{"formula": "VCr5Pd2", "sg": "P-4m2", "xc": "RPA@r²SCAN", "remark": "doubtful: it includes the strain energy of another functional's geometry", "mixing energy relative to V3Pd and Cr3Pd in the Pm-3n structure [meV/atom]": -4.565}